{"compound": "hydroxylated α-cristobalite SiO₂(101) (4.9 OH/nm², single silanols)", "system": "etch step (*O)3Si(SH) + H2O(g) → (*O)2Si(OH)(SH) + *OH (H2O breaking the Si-O back bond), 1.63 nm² slab model", "method": "rev-vdW-DF2//r²SCAN+rVV10", "remark": "not checked against measurements", "E_ads = E(surface + reactant) − E(surface) − E(reactant) [eV]": -0.52, "E(product) − E(separated reactants) [eV]": 0.93, "energy change on forming the product from the separated reactants at the most favourable site identified [eV]": -0.08}
{"compound": "amorphous-phase InGaZnO₄", "system": "Zn atom (with a share of the trapped electrons; neighbours O at 2.02, 2.02 and 2.03 Å; nearest metal In at 2.50 Å; 5.41 Å from the defect) at an O vacancy holding one H (charge -1; as H on metal; the missing O was bonded to 1 In and 3 Zn; nearest metals Zn at 1.7 Å, Zn at 1.9 Å, Zn at 2.6 Å, In at 3.1 Å and Ga at 3.3 Å)", "method": "r²SCAN ΔSCF", "remark": "not checked against measurements; a learned potential made the glass; metals trap two of the electrons, and in HSE06 such forms are almost never as stable as charge +1; without the cell's charged background, about 0.2 eV higher per unit of positive charge", "Zn 2p core-level binding energy shift relative to the Zn average in the defect-free film [eV]": 0.23}
{"compound": "second intermediate in the aqueous cleavage of the Si-O bond of Si(OH)2F-OSiH3 (a cluster model of SiO2) by HF with HCl", "system": "3 further explicit waters, etchant at 1 mol/L, its parts already together, associative path; at this point: adduct", "method": "ωB97M-V/SMD//B3LYP-D4", "Si(central)–O(leaving) Wiberg index": 0.41, "partial charge on the central Si from IAO population analysis [e]": 1.99, "IAO partial charge of the leaving oxygen atom [e]": -0.86}
{"compound": "an extra Rh atom in amorphous SiO2", "system": "charge -1, Fermi level at mid-gap, mean over cells' lowest sites", "method": "HSE06 on r²SCAN geometries", "remark": "not checked against measurements; a learned potential made the glass", "solution energy (atomic Rh reference) [eV]": 0.72}
{"compound": "Si(CH₃)₃(N(CH₃)₂) + SiH₃Cl product channel of the gas-phase SiCl(CH₃)₃ + SiH₃N(CH₃)₂ reaction", "method": "r²SCAN-D4//ωB97X-D3(BJ)", "remark": "not checked against measurements", "ΔH of reaction at 298 K [kJ/mol]": 16.7}
{"compound": "gas-phase oxidative addition Rh(MeCp) + H2 → RhH2(MeCp)", "method": "ωB97X-D3(BJ)", "internuclear distance R(H–H) of the broken bond in the product structure [Å]": 1.84, "Mayer bond order between the formerly bonded H atoms in the product": 0.05, "Rh–H internuclear separation for the product's new bond [Å]": 1.56, "Mayer bond order (MBO) of the newly formed Rh–H bond in the product": 0.89, "Hirshfeld partial charge on Rh in the reaction product [e]": 0.24}
{"compound": "Y_Hf + V_O complex at the (100)-plane 180° domain wall in Pca2₁ orthorhombic HfO₂", "system": "with the tetragonal pattern reversed and the polar layers in register, charge +1, defect at (0, 0, 0) and (0.25, -0.25, 0.25) of the non-polar parent's cell, 3-fold O site, one defect per 51 Å² of wall", "method": "r²SCAN on r²SCAN+rVV10 geometries", "remark": "not checked against measurements; the defect changes its form as the wall passes; a layer can be half reversed, so the wall's places are only nominal; the wall slides freely from some places; the wall is held partway through a step, so it depends on the defects' spacing; uncorrected for its images' field, which can attract the wall", "binding energy of the defect to the domain wall, positive for attraction [eV]": 1.412}
{"compound": "unsupported (112) nanosheet comprising 8 cationic layers of t-Hf₀.₅Zr₀.₅O₂ (P42/nmc)", "system": "alternating Hf/Zr planes, coverage of 3 O_ads (peroxo) per 37 Å² per side, indexed to a 3.6 × 3.6 × 5.2 Å cell", "method": "r²SCAN+rVV10", "remark": "the same calculation in HSE06 missed its lab check; it may have no barrier to the lower form; only metastable; the k-mesh can miss a band edge", "ionization energy (IE) from the bulk VBM to the higher of the two faces' vacuum levels [eV]": 8.86, "bulk-referenced ionization potential on the side with the lower vacuum level [eV]": 8.61}
{"compound": "dissociation step *Al(CH₃)₃ → *Al(CH₃)₂ + *CH₃ on Al/Ru(0001) with 13.8 Al atoms per nm² already on the surface", "system": "lateral cell area: 1.02 nm²", "method": "harmonic transition-state theory on r²SCAN+rVV10//rev-vdW-DF2", "remark": "the same calculation in rev-vdW-DF2 missed its lab check on clean surfaces' barriers; the surface itself rearranges; may be too fast, as any rise to the separated fragments isn't counted", "log10 of the reaction probability per gas-surface collision at 300 °C": 0.0}
{"compound": "gas-phase reaction AlH2(OEt) → AlH(OEt) + H", "method": "a collision-limit estimate on PBE0-D3(BJ)", "remark": "not checked against measurements", "log10 of the upper limit to the high-pressure-limit rate constant (s⁻¹) at 200 °C": -20.0, "log10 of the upper limit to the high-pressure-limit rate constant (s⁻¹) at 300 °C": -13.6, "log10 of the upper limit to the high-pressure-limit rate constant (s⁻¹) at 400 °C": -9.1}
{"compound": "fcc Rh(111) with 8.0 C atoms per nm², deposited at random and annealed", "system": "mean of 2 samples, 100 Å² surface cell", "method": "r²SCAN + Boltzmann transport", "remark": "this method missed its lab check", "1 - p (0 for a specular surface)": 0.870, "excess resistivity × film thickness per surface, thick-film limit [μΩ cm nm]": 4.51}
{"compound": "diamond-cubic germanium", "space_group": "Fd3̄m", "system": "substitutional oxygen atom", "method": "DD-RSH-CAM", "nearest-neighbor O-Ge distance (charge state 0) [Å]": 1.86, "displacement of O from the lattice site in charge state 0 [Å]": 0.67, "nearest-neighbor O-Ge distance (charge state -1) [Å]": 1.82, "displacement of O from the lattice site in charge state -1 [Å]": 1.01, "nearest-neighbor O-Ge distance (charge state -2) [Å]": 1.80, "displacement of O from the lattice site in charge state -2 [Å]": 1.35}
{"compound": "Ruddlesden-Popper Sr3Ti2O7 with 1 Zr for Ti in 2 formula units", "system": "stress-free, space group C2, the ideal Ruddlesden-Popper cell's axes a ≤ b, single domain at 0 K and fixed strain", "method": "DFT-LDA", "remark": "the same calculation in r2SCAN+rVV10 missed its lab check; the cell is polar, so this may be a frozen ferroelectric's response; its symmetry isn't settled", "secant permittivity along b between ±1 MV/cm": 99.8, "P(1 MV/cm) − P(0) along b [μC/cm²]": 8.75, "dielectric energy density at an applied field of 1 MV/cm in the b direction [J/cm³]": 3.86}
{"compound": "non-crystalline In–Ga–Zn oxide with [In]:[Ga]:[Zn] = 3:2:1", "system": "O atom (bonded to 2 In, 1 Ga and 1 Zn; 2.73 Å from the defect) at an O vacancy holding one H (charge +1; as H on metal; the missing O was bonded to 2 In and 2 Ga; nearest metals In at 2.0 Å, Ga at 2.3 Å, In at 2.3 Å, Ga at 2.4 Å and In at 2.9 Å)", "method": "LAK on r²SCAN geometries", "remark": "such values missed their lab check; a learned potential made the glass", "C_Q(¹⁷O) [MHz]": -4.13}
{"compound": "HfO2", "space_group": "P42/nmc", "system": "As on O's site", "method": "G₀W₀@r²SCAN + r²SCAN relaxation energies", "remark": "the host's gap may be too narrow; not converged with the cell's size; not checked against measurements", "ε(+5/+1) − Ev [eV]": 3.55, "ε(+1/-1) − Ev [eV]": 3.81}
{"compound": "titanium nitride", "space_group": "Fm3̄m", "system": "Ti lattice sites left vacant at random, mean over directions with stationary atoms, defect-to-lattice-site ratio 12.0:100, or 24% of the titanium positions", "method": "PBEsol + Kubo-Greenwood", "remark": "not checked against measurements; the cells have too few levels near the Fermi level for a sure extrapolation; the true value may be far higher, owing to localization", "ρ0 [μΩ cm]": 883, "specific residual resistivity of the defects ρ0/c [μΩ cm per % of sites]": 73}